Simulation summary

* tetragonal SrCu$_{2}$O$_{2}$ (I4$_{1}$/amd), +1.6% uniaxial strain parallel to [110]: HSE06+BSE refractive index at 589 nm with excitons 2.535
* cubic Na$_{3}$TeF (Pm-3m), +3.6% uniaxial strain parallel to [111]: HSE06+BSE refractive index at 589 nm with excitons 2.422
* rock-salt MgSe, uniaxially strained by -4.5% along [111], zero transverse strain: HSE06+BSE refractive index at 589 nm with excitons 2.751 [measured: unstrained MgSe (halite type, Fm-3m): refractive index 2.48 (at 589 nm)]
* hexagonal LaLuO$_{3}$ (P6$_{3}$/mmc): HSE06+BSE refractive index at 589 nm with excitons 2.069
* monoclinic ScGaAl$_{2}$N$_{4}$ (Cm), uniaxially strained by -3% along [001], zero transverse strain: HSE06+BSE refractive index at 589 nm with excitons 2.413
* orthorhombic ZrO$_{2}$ (Pca2$_{1}$): HSE06+BSE refractive index at 589 nm with excitons 2.343 [measured: ZrO2 (phase not stated): refractive index 2.19]
* trigonal La$_{4}$Sc$_{2}$O$_{9}$ (P3m1), keeping the La$_{4}$Y$_{2}$O$_{9}$ lattice: HSE06+BSE refractive index at 589 nm with excitons 2.219
* hexagonal Ca$_{2}$SrI$_{6}$ (P-62m): HSE06+BSE refractive index at 589 nm with excitons 2.446